Computed values

Q: What does r2SCAN+U+rVV10 give for MnGe2Cl6 in C2/m?
A: The electron density of states mass is 0.79 m_e, the effective density of conduction states at 300 K is 1.8e+19 per cm³, the distance to the next conduction band of its spin is 0.53 eV, the hole mass is 2.7 m_e, the hole density of states mass is 4.3 m_e and the effective density of valence states at 300 K is 2.3e+20 per cm³.

Q: What does DFT (r2SCAN) give for Ca2VO4Br in Pbcm?
A: The electron density of states mass is 12 m_e, the effective density of conduction states at 300 K is 1e+21 per cm³, the distance to the next conduction band is 0.00 eV, the hole mass is 1.5 m_e, the hole density of states mass is 5.8 m_e and the effective density of valence states at 300 K is 3.5e+20 per cm³.

Q: What does r2SCAN+rVV10 give for monoclinic Ac2BiK3Se6 in C2/m?
A: The electron density of states mass is 2.8 m_e, the effective density of conduction states at 300 K is 1.2e+20 per cm³, the distance to the next conduction band is 0.02 eV, the hole mass is 3.3 m_e, the hole density of states mass is 8.3 m_e and the effective density of valence states at 300 K is 6e+20 per cm³.

Q: What does DFT (r2SCAN) give for rhombohedral Ba3IrLaO6 in R-3c?
A: The electron density of states mass is 2.0 m_e, the effective density of conduction states at 300 K is 7e+19 per cm³, the distance to the next conduction band is 0.47 eV, the hole mass is 4.0 m_e, the hole density of states mass is 7.0 m_e and the effective density of valence states at 300 K is 4.6e+20 per cm³.

Task: estimate the r2SCAN+rVV10 result for orthorhombic MgScSe4Y in Imma.
Answer: electron density of states mass 0.48 m_e, effective density of conduction states at 300 K 8.5e+18 per cm³, distance to the next conduction band 0.28 eV, hole mass 0.91 m_e, hole density of states mass 1.4 m_e and effective density of valence states at 300 K 4e+19 per cm³

Q: What does r2SCAN+rVV10 give for monoclinic BeBr4KNa in P2_1/m?
A: The electron density of states mass is 0.35 m_e, the effective density of conduction states at 300 K is 5.1e+18 per cm³, the distance to the next conduction band is 1.16 eV, the hole mass is 2.1 m_e, the hole density of states mass is 2.7 m_e and the effective density of valence states at 300 K is 1.1e+20 per cm³.

Q: What does r2SCAN+rVV10 give for C13H10N2O4 in P-1?
A: The electron density of states mass is 4.3 m_e, the effective density of conduction states at 300 K is 2.2e+20 per cm³, the distance to the next conduction band is 0.28 eV, the hole mass is 5.8 m_e, the hole density of states mass is 7.2 m_e and the effective density of valence states at 300 K is 4.9e+20 per cm³.

Task: estimate the r2SCAN+rVV10 result for rhombohedral CH3O3PPb in R-3.
Answer: electron density of states mass 2.1 m_e, effective density of conduction states at 300 K 7.9e+19 per cm³, distance to the next conduction band 0.36 eV, hole mass 2.2 m_e, hole density of states mass 2.1 m_e and effective density of valence states at 300 K 7.8e+19 per cm³

Task: estimate the DFT (r2SCAN) result for orthorhombic As2Mg3O8 in Cmce.
Answer: electron density of states mass 0.41 m_e, effective density of conduction states at 300 K 6.6e+18 per cm³, distance to the next conduction band 1.82 eV, hole mass 2.9 m_e, hole density of states mass 8.2 m_e and effective density of valence states at 300 K 5.9e+20 per cm³

Q: What does r2SCAN+rVV10 give for tetragonal BrCs2N3 in P4/mbm?
A: The electron density of states mass is 0.72 m_e, the effective density of conduction states at 300 K is 1.5e+19 per cm³, the distance to the next conduction band is 0.16 eV, the hole mass is 3.8 m_e, the hole density of states mass is 5.5 m_e and the effective density of valence states at 300 K is 3.2e+20 per cm³.

Task: estimate the r2SCAN+U result for triclinic O6ScSr2W in P-1.
Answer: electron density of states mass 1.9 m_e, effective density of conduction states at 300 K 6.5e+19 per cm³, distance to the next conduction band of its spin 0.08 eV, hole mass 5.5 m_e, hole density of states mass 11 m_e and effective density of valence states at 300 K 9.4e+20 per cm³

Q: What does DFT (r2SCAN) give for triclinic La4O24Te3Ti5 in P1?
A: The electron density of states mass is 7.3 m_e, the effective density of conduction states at 300 K is 5e+20 per cm³, the distance to the next conduction band is 0.05 eV, the hole mass is 7.9 m_e, the hole density of states mass is 8.1 m_e and the effective density of valence states at 300 K is 5.7e+20 per cm³.

Task: estimate the r2SCAN+U result for Na2CoCl2F2 in C2/m.
Answer: electron density of states mass 16 m_e, effective density of conduction states at 300 K 1.7e+21 per cm³, distance to the next conduction band of its spin 0.63 eV, distance to the conduction bottom of the other spin 1.40 eV, hole mass 11 m_e and hole density of states mass 9.1 m_e

Task: estimate the DFT (r2SCAN) result for tetragonal CsNaO7U2 in P4/mmm.
Answer: electron density of states mass 12 m_e, effective density of conduction states at 300 K 1.1e+21 per cm³, distance to the next conduction band 0.03 eV, hole mass 1.2 m_e, hole density of states mass 1.3 m_e and effective density of valence states at 300 K 3.5e+19 per cm³

Q: What does r2SCAN+rVV10 give for monoclinic BrIIn in C2?
A: The electron density of states mass is 5.8 m_e, the effective density of conduction states at 300 K is 3.5e+20 per cm³, the distance to the next conduction band is 0.92 eV, the hole mass is 0.97 m_e, the hole density of states mass is 1.0 m_e and the effective density of valence states at 300 K is 2.6e+19 per cm³.

Q: What does DFT (r2SCAN) give for orthorhombic O6SbTlU in Imma?
A: The electron density of states mass is 16 m_e, the effective density of conduction states at 300 K is 1.6e+21 per cm³, the distance to the next conduction band is 0.00 eV, the hole mass is 2.3 m_e, the hole density of states mass is 4.7 m_e and the effective density of valence states at 300 K is 2.5e+20 per cm³.